DFT results

## orthorhombic perovskite yttrium indium oxide, conduction electrons
HSE06 + spin-orbit coupling results
absolute Seebeck coefficient S(T = 600 K) at doping level N = 1e+18 cm⁻³: -458 μV K⁻¹
absolute Seebeck coefficient S(T = 600 K) at doping level N = 1e+19 cm⁻³: -264 μV K⁻¹
absolute Seebeck coefficient S(T = 600 K) at doping level N = 1e+20 cm⁻³: -100 μV K⁻¹

## HfZrTiPd4As4 in Pm, No. 6, free holes
r2SCAN + spin-orbit coupling results
remark: The undoped crystal's own electrons and holes change the coefficient by 10 μV/K or more up to 10²⁰ per cm³ at 300 K, up to 10²¹ at 600 K and up to 10²¹ at 900 K, and the second set's often at heavier doping and lower temperature too. Those values hang on the overlap, and on giving electrons and holes the same relaxation time. r2SCAN can close a real gap. HSE06 gives these bands no gap
absolute Seebeck coefficient S(T = 600 K) at doping level N = 1e+18 cm⁻³: 15 μV K⁻¹
absolute Seebeck coefficient S(T = 600 K) at doping level N = 1e+19 cm⁻³: 16 μV K⁻¹
absolute Seebeck coefficient S(T = 600 K) at doping level N = 1e+20 cm⁻³: 25 μV K⁻¹
absolute Seebeck coefficient S(T = 600 K) at doping level N = 1e+21 cm⁻³: 53 μV K⁻¹

## Sr2WO5 in Pnma, electrons
r2SCAN + spin-orbit coupling results
absolute Seebeck coefficient S(T = 600 K) at doping level N = 1e+18 cm⁻³: -726 μV K⁻¹
absolute Seebeck coefficient S(T = 600 K) at doping level N = 1e+19 cm⁻³: -528 μV K⁻¹
absolute Seebeck coefficient S(T = 600 K) at doping level N = 1e+20 cm⁻³: -329 μV K⁻¹
absolute Seebeck coefficient S(T = 600 K) at doping level N = 1e+21 cm⁻³: -123 μV K⁻¹

## La3SnO6 in R-3, holes
r2SCAN + spin-orbit coupling results
remark: The holes are so heavy that they may hop rather than move in bands, which the calculation assumes
absolute Seebeck coefficient S(T = 600 K) at doping level N = 1e+18 cm⁻³: 750 μV K⁻¹
absolute Seebeck coefficient S(T = 600 K) at doping level N = 1e+19 cm⁻³: 551 μV K⁻¹
absolute Seebeck coefficient S(T = 600 K) at doping level N = 1e+20 cm⁻³: 352 μV K⁻¹
absolute Seebeck coefficient S(T = 600 K) at doping level N = 1e+21 cm⁻³: 141 μV K⁻¹

## Cd2SnSiAs4 in I-4, holes
r2SCAN + spin-orbit coupling results
remark: The undoped crystal's own electrons and holes change the coefficient by 10 μV/K or more up to 10¹⁸ per cm³ at 600 K and up to 10¹⁹ at 900 K, and the second set's often at heavier doping and lower temperature too. Those values hang on the gap, and on giving electrons and holes the same relaxation time. r2SCAN usually makes a gap too narrow. HSE06 gives these bands a gap of 0.89 eV
absolute Seebeck coefficient S(T = 600 K) at doping level N = 1e+18 cm⁻³: 576 μV K⁻¹
absolute Seebeck coefficient S(T = 600 K) at doping level N = 1e+19 cm⁻³: 398 μV K⁻¹
absolute Seebeck coefficient S(T = 600 K) at doping level N = 1e+20 cm⁻³: 219 μV K⁻¹
absolute Seebeck coefficient S(T = 600 K) at doping level N = 1e+21 cm⁻³: 91 μV K⁻¹

## LaTa3O9 in P2_1/m, No. 11, conduction electrons
r2SCAN + spin-orbit coupling results
absolute Seebeck coefficient S(T = 600 K) at doping level N = 1e+18 cm⁻³: -644 μV K⁻¹
absolute Seebeck coefficient S(T = 600 K) at doping level N = 1e+19 cm⁻³: -447 μV K⁻¹
absolute Seebeck coefficient S(T = 600 K) at doping level N = 1e+20 cm⁻³: -258 μV K⁻¹
absolute Seebeck coefficient S(T = 600 K) at doping level N = 1e+21 cm⁻³: -99 μV K⁻¹

## Sr6HfO8 in Fm-3m, No. 225, conduction electrons
r2SCAN + spin-orbit coupling results
absolute Seebeck coefficient S(T = 600 K) at doping level N = 1e+18 cm⁻³: -505 μV K⁻¹
absolute Seebeck coefficient S(T = 600 K) at doping level N = 1e+19 cm⁻³: -310 μV K⁻¹
absolute Seebeck coefficient S(T = 600 K) at doping level N = 1e+20 cm⁻³: -146 μV K⁻¹
absolute Seebeck coefficient S(T = 600 K) at doping level N = 1e+21 cm⁻³: -88 μV K⁻¹

## Cu2HgSiTe2S2 in C2, electrons
r2SCAN + spin-orbit coupling results
remark: The undoped crystal's own electrons and holes change the coefficient by 10 μV/K or more up to 10¹⁸ per cm³ at 600 K and up to 10¹⁹ at 900 K, and the second set's often at heavier doping and lower temperature too. Those values hang on the gap, and on giving electrons and holes the same relaxation time. r2SCAN usually makes a gap too narrow. HSE06 gives these bands a gap of 0.96 eV
absolute Seebeck coefficient S(T = 600 K) at doping level N = 1e+18 cm⁻³: -328 μV K⁻¹
absolute Seebeck coefficient S(T = 600 K) at doping level N = 1e+19 cm⁻³: -225 μV K⁻¹
absolute Seebeck coefficient S(T = 600 K) at doping level N = 1e+20 cm⁻³: -125 μV K⁻¹

## TiNbSbO6 in P-1, No. 2, free holes
HSE06 + spin-orbit coupling results
absolute Seebeck coefficient S(T = 600 K) at doping level N = 1e+18 cm⁻³: 657 μV K⁻¹
absolute Seebeck coefficient S(T = 600 K) at doping level N = 1e+19 cm⁻³: 459 μV K⁻¹
absolute Seebeck coefficient S(T = 600 K) at doping level N = 1e+20 cm⁻³: 264 μV K⁻¹
absolute Seebeck coefficient S(T = 600 K) at doping level N = 1e+21 cm⁻³: 91 μV K⁻¹

## SrSn2O3 in Pcca, No. 54, conduction electrons
r2SCAN + spin-orbit coupling results
absolute Seebeck coefficient S(T = 600 K) at doping level N = 1e+18 cm⁻³: -654 μV K⁻¹
absolute Seebeck coefficient S(T = 600 K) at doping level N = 1e+19 cm⁻³: -456 μV K⁻¹
absolute Seebeck coefficient S(T = 600 K) at doping level N = 1e+20 cm⁻³: -261 μV K⁻¹
absolute Seebeck coefficient S(T = 600 K) at doping level N = 1e+21 cm⁻³: -88 μV K⁻¹

## ordered Mg0.5Hg0.5SiP2 in I-4, No. 82, conduction electrons
r2SCAN + spin-orbit coupling results
absolute Seebeck coefficient S(T = 600 K) at doping level N = 1e+18 cm⁻³: -542 μV K⁻¹
absolute Seebeck coefficient S(T = 600 K) at doping level N = 1e+19 cm⁻³: -350 μV K⁻¹
absolute Seebeck coefficient S(T = 600 K) at doping level N = 1e+20 cm⁻³: -196 μV K⁻¹
absolute Seebeck coefficient S(T = 600 K) at doping level N = 1e+21 cm⁻³: -85 μV K⁻¹

## 2H delafossite copper aluminum oxide, free holes
r2SCAN + spin-orbit coupling results
absolute Seebeck coefficient S(T = 600 K) at doping level N = 1e+18 cm⁻³: 898 μV K⁻¹
absolute Seebeck coefficient S(T = 600 K) at doping level N = 1e+19 cm⁻³: 700 μV K⁻¹
absolute Seebeck coefficient S(T = 600 K) at doping level N = 1e+20 cm⁻³: 502 μV K⁻¹
absolute Seebeck coefficient S(T = 600 K) at doping level N = 1e+21 cm⁻³: 300 μV K⁻¹

## In2AlN3 in Cmc2_1, No. 36, conduction electrons
r2SCAN + spin-orbit coupling results
absolute Seebeck coefficient S(T = 600 K) at doping level N = 1e+18 cm⁻³: -350 μV K⁻¹
absolute Seebeck coefficient S(T = 600 K) at doping level N = 1e+19 cm⁻³: -168 μV K⁻¹
absolute Seebeck coefficient S(T = 600 K) at doping level N = 1e+20 cm⁻³: -53 μV K⁻¹

## RhPS4 in P-1, No. 2, free holes
HSE06 + spin-orbit coupling results
absolute Seebeck coefficient S(T = 600 K) at doping level N = 1e+18 cm⁻³: 738 μV K⁻¹
absolute Seebeck coefficient S(T = 600 K) at doping level N = 1e+19 cm⁻³: 539 μV K⁻¹
absolute Seebeck coefficient S(T = 600 K) at doping level N = 1e+20 cm⁻³: 342 μV K⁻¹
absolute Seebeck coefficient S(T = 600 K) at doping level N = 1e+21 cm⁻³: 155 μV K⁻¹

## Tl2AlF5 in Cmcm, holes
r2SCAN + spin-orbit coupling results
absolute Seebeck coefficient S(T = 600 K) at doping level N = 1e+18 cm⁻³: 632 μV K⁻¹
absolute Seebeck coefficient S(T = 600 K) at doping level N = 1e+19 cm⁻³: 434 μV K⁻¹
absolute Seebeck coefficient S(T = 600 K) at doping level N = 1e+20 cm⁻³: 244 μV K⁻¹
absolute Seebeck coefficient S(T = 600 K) at doping level N = 1e+21 cm⁻³: 101 μV K⁻¹

## NaSn2(PO4)3 in R-3, electrons
r2SCAN + spin-orbit coupling results
absolute Seebeck coefficient S(T = 600 K) at doping level N = 1e+18 cm⁻³: -497 μV K⁻¹
absolute Seebeck coefficient S(T = 600 K) at doping level N = 1e+19 cm⁻³: -302 μV K⁻¹
absolute Seebeck coefficient S(T = 600 K) at doping level N = 1e+20 cm⁻³: -126 μV K⁻¹